Simulation summary

Mg2Co3Sn (No. 194)
functional: r2SCAN with spin–orbit coupling
magnetocrystalline anisotropy constant: 2.72 MJ/m³
magnetocrystalline anisotropy energy: 0.52 meV per magnetic atom
anisotropy field: 12 T
hardness parameter κ: 3.19
theoretical limit of the magnetic energy product (BH)_max: 67 kJ/m³

ZnAs(010) on CaF2(110)
functional: r2SCAN+rVV10 with HSE06 band edges
valence-band edge of the film above that of the substrate: 5.43 eV
conduction-band edge of the film above that of the substrate: -3.16 eV

C12H8Cl2FeN4 (P21/c)
functional: r2SCAN+rVV10
mean-field ordering temperature: 44 K
Curie–Weiss temperature: -63 K
magnon bandwidth: 4.6 meV
maximum magnon propagation speed: 2.1 km s⁻¹

RaCo2N2 (I4/mcm)
functional: r2SCAN
remark: The state that began with all its spins parallel has lost its moments, and lies 4.7 meV per spin above this order in r2SCAN, which is far less than parallel spins do in the model. So its spins don't follow the model, and none of these values can be relied on
Curie–Weiss temperature: -1260 K